{"compound": "tetragonal MgMo4Ir5", "space_group": "P4/mmm", "method": "r²SCAN", "remark": "doubtful", "DOS within ~0.4 eV of E_F [states/eV per atom]": 0.610}
{"compound": "orthorhombic CoSeBr", "space_group": "Pmmn", "method": "rVV10", "DOS within ~0.4 eV of E_F [states/eV per atom]": 0.642, "spin polarization ratio near the Fermi energy [%]": -2.68, "maximum spin magnetic moment on a single atom [μ_B]": 0.099}
{"compound": "LaTa2Ir2", "space_group": "I4/mmm", "method": "optB88-vdW", "DOS within ~0.4 eV of E_F [states/eV per atom]": 0.622}
{"compound": "Mg5Si3", "space_group": "I4/mcm", "system": "Ag substituting for Mg (5-fold site), 1 in 40", "method": "DFT-LDA", "DOS within ~0.4 eV of E_F [states/eV per atom]": 0.345}
{"compound": "tetragonal WFeCo2", "space_group": "P4/mmm", "system": "ruthenium substituting for iron, 1 in 8", "method": "GGA-PBEsol", "DOS within ~0.4 eV of E_F [states/eV per atom]": 0.970}
{"compound": "tetragonal ScBiSe", "space_group": "P4/nmm", "system": "neutral bismuth antisite on the selenium site, 24-atom cell", "method": "r²SCAN", "DOS within ~0.4 eV of E_F [states/eV per atom]": 0.466}
{"compound": "hexagonal Sc5Si3", "space_group": "P6_3/mcm", "system": "manganese substituting for scandium (15-fold site), 1 in 20", "method": "GGA-PBEsol", "DOS within ~0.4 eV of E_F [states/eV per atom]": 0.715, "spin polarization ratio near the Fermi energy [%]": 0.77, "total spin moment m_s of the cell [μ_B]": 2.304, "maximum spin magnetic moment on a single atom [μ_B]": 3.278}
{"compound": "triclinic Sn3InGe11C3", "space_group": "P1", "system": "far pair", "method": "OFR2", "DOS within ~0.4 eV of E_F [states/eV per atom]": 0.141}